Simulation summary

With r²SCAN, we obtain for Sr3Ga3Ge2NbO14 (P321, trigonal) (T/K = 600) a lattice thermal conductivity κL in the a direction of 1.2 W/m-K, a lattice thermal conductivity along [010] of 1.2 W/m-K and a κL,c of 1.5 W/m-K. With r²SCAN, we obtain for chalcopyrite copper aluminum disulfide (I-42d, tetragonal) (T/K = 300) a lattice thermal conductivity of 7.0 W/m-K, an isotope-pure lattice thermal conductivity (LTC) of 7.0 W/m-K, a lattice thermal conductivity of a polycrystal with 100 nm grains of 2.5 W/m-K, a lattice thermal diffusivity αL of 3.6 mm²/s, an isochoric heat capacity Cv of 1.95 MJ/(m³ K) and a heat-capacity-weighted relative anharmonic linewidth (% of phonon frequency) of 2.4. Calculations on Lu2CaO4 (Pnma, orthorhombic) (T/K = 300) with r²SCAN yield a lattice thermal conductivity κL in the a direction of 2.0 W/m-K, a lattice thermal conductivity along [010] of 5.1 W/m-K and a κL,c of 2.0 W/m-K. Calculations on RuPtYBa3O9 (C2/m, monoclinic) (T/K = 600) with r²SCAN yield a lattice thermal conductivity of 1.2 W/m-K, an isotope-pure lattice thermal conductivity (LTC) of 1.2 W/m-K, a lattice thermal conductivity of a polycrystal with 100 nm grains of 1.1 W/m-K, a lattice thermal diffusivity αL of 0.45 mm²/s, an isochoric heat capacity Cv of 2.64 MJ/(m³ K) and a heat-capacity-weighted relative anharmonic linewidth (% of phonon frequency) of 5.2. With r2SCAN+U, we obtain for La5Mo2O12 (P1) (at 300 K) a lattice thermal conductivity κL in the a direction of 3.9 W/m-K, a lattice thermal conductivity along [010] of 4.6 W/m-K and a κL,c of 4.0 W/m-K. With r²SCAN, we obtain for RuAsO4 (I4_1md, tetragonal) (T/K = 300) a lattice thermal conductivity of 14 W/m-K, an isotope-pure lattice thermal conductivity (LTC) of 14 W/m-K, a lattice thermal conductivity of a polycrystal with 100 nm grains of 8.8 W/m-K, a lattice thermal diffusivity αL of 4.6 mm²/s, an isochoric heat capacity Cv of 2.99 MJ/(m³ K) and a heat-capacity-weighted relative anharmonic linewidth (% of phonon frequency) of 1.4. Calculations on BaPt2P3 (P21/c) (at 600 K) with r²SCAN yield a lattice thermal conductivity κL in the a direction of 1.5 W/m-K, a lattice thermal conductivity along [010] of 1.4 W/m-K and a κL,c of 1.1 W/m-K. With r²SCAN, we obtain for IrP3O9 (P-1) (at 600 K) a lattice thermal conductivity of 2.7 W/m-K, an isotope-pure lattice thermal conductivity (LTC) of 2.7 W/m-K, a lattice thermal conductivity of a polycrystal with 100 nm grains of 2.2 W/m-K, a lattice thermal diffusivity αL of 1.1 mm²/s, an isochoric heat capacity Cv of 2.50 MJ/(m³ K) and a heat-capacity-weighted relative anharmonic linewidth (% of phonon frequency) of 3.6.